Computed values

r²SCAN run on H_O in a-InSiO (In:Si = 5:1), H bound to Si/In at 1.51/2.26 Å, q = -1, no O closer to H than the one at 2.45 Å (remark: a learned potential made the glass; this method's wavenumbers just missed their lab check) finished: highest hydrogen mode frequency, harmonic = 1992 cm^-1, Bader charge of H = -0.73 e
r2SCAN+rVV10 run on tetragonal (P42/nmc) Hf0.5Zr0.5O2 co-doped with Y on 6.25% and Ge on 3.12% of the cation sites, with compensating vacancies on 1.56% of the O sites, relaxed lattice parameters and positions (zero stress), one Zr15Hf14Y2GeO63 SQS, no configurational averaging (remark: not checked against measurements) finished: shortest pseudocubic lattice parameter = 5.083 Å, intermediate pseudocubic lattice parameter = 5.083 Å, maximum pseudocubic lattice parameter = 5.158 Å
r2SCAN-D4/SMD//B3LYP-D4 run on aqueous oxidation of the Si-Si bond of Si(OSiH3)(SiH3)2-SiH3 (a cluster model of silicon under its native oxide) by H2O2, 3 extra explicit H2O, [etchant] = 1 M, multistep oxidation pathway (remark: this method missed its lab check; in ωB97M-V/SMD it lies below a neighboring minimum, so is no barrier from that side) finished: relative Gibbs free energy of TS1 (Si-O bond forming and 2 H transfers, 25 °C, separated reactants set to zero) = 68.6 kJ/mol
r2SCAN+rVV10 on rev-vdW-DF2 geometries run on (110) face of bare tantalum, ordered monolayer of the phosphonic acid C4H11O3P (R-PO(OH)2 → RPO3H* + ½ H2, R = butyl), molecular coverage 3.72 nm⁻², 2 per periodic cell (remark: this kind of calculation missed its lab check; such changes were mostly too negative) finished: work function change upon coating = -2.57 eV
harmonic transition-state theory on rev-vdW-DF2 run on splitting of surface-bound CH2CC into surface-bound CH2 and C2 on the nitrogen-terminated (10-11) face of the epsilon phase of TaN (remark: this method missed its lab check on barriers) finished: 200 °C forward rate constant, log10(k/s⁻¹) = -1.4, 300 °C forward rate constant, log10(k/s⁻¹) = 1.2, 400 °C forward rate constant, log10(k/s⁻¹) = 3.0, common logarithm of the rate constant of the back reaction in s⁻¹ per site, at 300 °C and unit coverages = 0.1
RPBE//rev-vdW-DF2 run on the reaction Al(C2H5)Cl* → AlCl* + C2H5* on Al-terminated RuAl(100) finished: energy barrier for the surface reaction from the adsorbed initial state = 0.78 eV
PBE0-D3(BJ)//ωB97X-D3(BJ) run on gas-phase dissociative electron attachment e⁻ + LiMe → Li + CH3⁻ (remark: not checked against measurements) finished: reaction threshold energy from thermochemistry at 0 K = 1.91 eV
HSE06+rVV10 on r2SCAN+rVV10 geometries run on one Na atom on free-standing pristine monolayer h-BN, at 4% biaxial tension (remark: not checked against measurements) finished: trans-sheet penetration energy barrier measured from the as-landed position = 8.39 eV